Calculations on monoclinic B3Fe4 (space group C2/c, #15) (+4.5% shear strain between [001] and [010]) with MACE-MPA-0 (machine-learned potential) yield an E_strained − E_unstrained of 6.857 meV/atom and a σ_shear of 5.731 GPa.

With PET-MAD-S 1.6 (machine-learned potential), we obtain for monoclinic Al2BIn2P5 (space group Cm, #8) (+2.4% biaxial strain in the (010) plane) an E_strained − E_unstrained of 13.13 meV/atom and a mean in-plane stress (negative in compression) of 4.214 GPa.

Calculations on rhombohedral CuLuO2 (space group R-3m, #166) (-2.4% uniaxial strain along [1-100], other dimensions held) with r2SCAN yield an E_strained − E_unstrained of 6.155 meV/atom and a σ (uniaxial, tension positive) of -4.986 GPa.

Calculations on rhombohedral Cd2Te7Zn5 (space group R3m, #160) (+0.5% biaxial strain in the (0001) plane) with PBEsol yield an E_strained − E_unstrained of 0.318 meV/atom and a mean in-plane stress (negative in compression) of 0.441 GPa.

With optPBE-vdW, we obtain for rhombohedral KNbO3 (space group R3m, #160) (+1.5% shear strain between [11-20] and [1-100]) an E_strained − E_unstrained of 0.635 meV/atom and a σ_shear of 1.015 GPa.

With PBEsol, we obtain for Ti4AlN3 (space group P63/mmc) (+3% biaxial strain in the (10-10) plane) an E_strained − E_unstrained of 25.66 meV/atom and a mean in-plane stress (negative in compression) of 11.96 GPa.

Calculations on Ag3TaSSe3 (space group R3m) (-2% biaxial strain in the (11-20) plane) with PBEsol yield an E_strained − E_unstrained of 3.370 meV/atom and a mean in-plane stress (negative in compression) of -0.952 GPa.

Calculations on orthorhombic ordered In0.75Ga0.25As (space group Amm2, #38) (+1.5% biaxial strain in the (001) plane) with PET-MAD-S 1.6 (machine-learned potential) yield an E_strained − E_unstrained of 3.557 meV/atom and a mean in-plane stress (negative in compression) of 1.325 GPa.

Calculations on trigonal Pb4Se5Sn2Te (space group P3m1, #156) (+3.6% shear strain between [1-100] and [11-20]) with PET-OMAD-S (machine-learned potential) yield an E_strained − E_unstrained of 2.970 meV/atom and a σ_shear of 0.922 GPa.

Calculations on tetragonal BeCaO2 (space group I-42d, #122) (+1.5% biaxial strain in the (001) plane, other dimensions held) with PET-OMat-S (machine-learned potential) yield an E_strained − E_unstrained of 5.305 meV/atom and a mean in-plane stress (negative in compression) of 5.271 GPa.

With MACE-MPA-0 (machine-learned potential), we obtain for orthorhombic InMn5 (space group Cmmm, #65) (-2% uniaxial strain along [010]) an E_strained − E_unstrained of 1.319 meV/atom and a σ (uniaxial, tension positive) of -1.531 GPa.

With PBEsol, we obtain for tetragonal Cu5Ta3 (space group P4/mmm, #123) (+2.4% biaxial strain in the (001) plane) (remark: doubtful) an E_strained − E_unstrained of 8.200 meV/atom.

Calculations on HfSnO4 (space group Pmn21) (+1% uniaxial strain along [001]) with PET-OMAD-S (machine-learned potential) yield an E_strained − E_unstrained of 0.391 meV/atom and a σ (uniaxial, tension positive) of 1.142 GPa.

With PET-OMat-S (machine-learned potential), we obtain for tetragonal Mn2SiSnY (space group I4mm, #107) (+2% uniaxial strain along [110]) an E_strained − E_unstrained of 3.235 meV/atom and a σ (uniaxial, tension positive) of 2.768 GPa.

Calculations on hexagonal NbNi2 (space group P6_3/mmc, #194) (-3% biaxial strain in the (0001) plane) with CHGNet 0.3.0 (machine-learned potential) yield an E_strained − E_unstrained of 11.27 meV/atom and a mean in-plane stress (negative in compression) of -5.167 GPa.

With rev-vdW-DF2, we obtain for orthorhombic HfS3 (space group Cmcm, #63) (-1% biaxial strain in the (010) plane) an E_strained − E_unstrained of 2.174 meV/atom and a mean in-plane stress (negative in compression) of -1.586 GPa.

Calculations on Bi2Sb4SeTe8 (space group P3m1) (+4.5% shear strain between [1-100] and [11-20]) with PET-OMat-S+D3(BJ) (machine-learned potential) yield an E_strained − E_unstrained of 4.143 meV/atom and a σ_shear of 0.938 GPa.

With rev-vdW-DF2, we obtain for trigonal Al2CdO6Sn (space group P-3m1, #164) (-1% biaxial strain in the (0001) plane) an E_strained − E_unstrained of 1.130 meV/atom and a mean in-plane stress (negative in compression) of -1.803 GPa.

Calculations on tetragonal Pd2Si (space group I4/mmm, #139) (+2.25% shear strain between [100] and [001]) with PET-OMat-S (machine-learned potential) yield an E_strained − E_unstrained of 1.238 meV/atom and a σ_shear of 1.214 GPa.

Calculations on orthorhombic AlAs2Ga3P2 (space group Fmm2, #42) (+0.5% biaxial strain in the (100) plane) with PBEsol yield an E_strained − E_unstrained of 0.426 meV/atom and a mean in-plane stress (negative in compression) of 0.823 GPa.

Calculations on Ir3Ge7-type Mo3Sb7 (+2% uniaxial strain along [001], other dimensions held) with PET-OMat-S (machine-learned potential) yield an E_strained − E_unstrained of 4.630 meV/atom and a σ (uniaxial, tension positive) of 3.161 GPa.

Calculations on hcp Ru (space group P6_3/mmc, #194) (+3.38% shear strain between [1-100] and [0001]) with GFN1-xTB (tight binding) yield an E_strained − E_unstrained of 6.963 meV/atom and a σ_shear of 4.504 GPa.

With PET-OMAD-S (machine-learned potential), we obtain for rhombohedral Cl6KNaSr2 (space group R3, #146) (-0.8% biaxial strain in the (10-10) plane) an E_strained − E_unstrained of 0.283 meV/atom and a mean in-plane stress (negative in compression) of -0.198 GPa.

Calculations on β-cristobalite O2Si (space group I-42d, #122) (-1.2% biaxial strain in the (100) plane) with r2SCAN yield an E_strained − E_unstrained of 1.910 meV/atom and a mean in-plane stress (negative in compression) of -1.236 GPa.